Calculated properties

Calculations on CsLuSeTe (R3m, no. 160) with DFT (LDA) yield an average electron effective mass of 0.43 mₑ. Calculations on CaMg2P2 (P-3m1, no. 164) with DFT-PBEsol yield an average electron effective mass of 0.39 mₑ. With TM, we obtain for Ti2Pd2GeSi (R3m) an average electron effective mass of 1.06 mₑ. Calculations on CdZn5S4Te2 (P3m1, no. 156) with DFT-HSE06 yield an average electron effective mass of 0.18 mₑ. Calculations on Ba4AsCl5 (Immm, no. 71) with optB86b-vdW yield an average electron effective mass of 0.49 mₑ. With DFT-r2SCAN, we obtain for CsKCd2As2 (P-3m1) (remark: doubtful: the gap is so narrow that the bands may be inverted) an average electron effective mass of 0.02 mₑ. With DFT-r2SCAN, we obtain for GeCd2Zn3O6 (R3, no. 146) an average electron effective mass of 2.02 mₑ. With DFT-r2SCAN, we obtain for CaPbSSe (R3m) an average electron effective mass of 0.26 mₑ. With DFT-PBEsol, we obtain for CsRbSc2O4 (P-6m2) an average electron effective mass of 0.48 mₑ. With r²SCAN+D3(BJ)-ATM, we obtain for Ag2ScGaSe2Te2 (C2, no. 5) an average electron effective mass of 0.77 mₑ. Calculations on Cs2SrMg2S4 (C2/m, no. 12) with HLE17 yield an average electron effective mass of 0.38 mₑ. Calculations on HfTi3Rh4As4 (P-43m, no. 215) with DFT-r2SCAN yield an average electron effective mass of 0.63 mₑ. With DFT-PBEsol, we obtain for Ca2In2I3Cl3 (Cm, no. 8) (remark: doubtful: two programs disagree under PBEsol) an average electron effective mass of 3.01 mₑ. Calculations on Be2Br3I (Cm, no. 8) with TASK yield an average electron effective mass of 0.95 mₑ. With BLYP, we obtain for K2PdSe2 (Cmc21, no. 36) an average electron effective mass of 0.65 mₑ. Calculations on Cs2PdPt2Se4 (Fmmm, no. 69) with MS2 yield an average electron effective mass of 1.12 mₑ. With SG4, we obtain for In2S2Se (R-3m, no. 166) an average electron effective mass of 0.23 mₑ. Calculations on LuScCF2 (C2/m, no. 12) with r²SCAN+SOC (remark: doubtful) yield an average electron effective mass of 0.63 mₑ. Calculations on NaCu2PSe4 (I-42m, no. 121) with DFT-PBEsol yield an average electron effective mass of 0.14 mₑ. Calculations on Na4OCl2 (I4/mmm, no. 139) with N12 yield an average electron effective mass of 0.41 mₑ. Calculations on KBrF2 (P63/mmc, no. 194) with DFT (LDA) yield an average electron effective mass of 0.95 mₑ. With r²SCAN+D3(BJ)-ATM, we obtain for NaRhTe2 (R-3m, no. 166) an average electron effective mass of 0.40 mₑ. Calculations on MgZn2S2Te (P3m1) with DFT (LDA) yield an average electron effective mass of 0.14 mₑ. Calculations on Rb2AuI (R-3m) with DFT-PBEsol (remark: doubtful) yield an average electron effective mass of 0.49 mₑ.